DFT results

## MoO2Cl2 adsorbed on fluorinated anatase TiO2(101), with 5.2 terminal F and 5.2 bridging F per nm², coverage 0.86 per nm², reacted: MoO2FCl2 (with F from the surface, on F and Ti)
rev-vdW-DF2//r2SCAN+rVV10 results
remark: not checked against measurements; other products may be lower
reaction energy for chemisorption from the gas, with reaction at the surface (negative = exothermic): -0.26 eV

## SiH3(NMe2) adsorbed on Si(100)-(2×1), with one F on each dimer atom, coverage 0.85 per nm², reacted: split into SiC2H8NF (with F from the surface, unbound) and H (on Si), 1 Si-H bond opened
HSE06-D3//r2SCAN+rVV10 results
remark: not checked against measurements; other products may be lower
reaction energy for chemisorption from the gas, with reaction at the surface (negative = exothermic): -1.22 eV

## MoOCl4 on an amorphous HfO2 film surface with [OH] = 6.7 nm⁻², coverage 0.84 per nm², reacted: split into MoOCl3 (on O) and Cl (on Hf), 1 Mo-Cl bond opened
r2SCAN+rVV10 results
remark: not checked against measurements; one small patch, and a learned potential made the glass; other products may be lower
reaction energy for chemisorption from the gas, with reaction at the surface (negative = exothermic): -2.23 eV

## GaEt3 adsorbed on bare α-Al2O3(0001), coverage 0.73 per nm², reacted: split into GaC4H10 (on Al and O) and C2H5 (on Al), 1 Ga-C bond opened
RPBE-D3//r2SCAN+rVV10 results
remark: not checked against measurements; other products may be lower
reaction energy for chemisorption from the gas, with reaction at the surface (negative = exothermic): -2.35 eV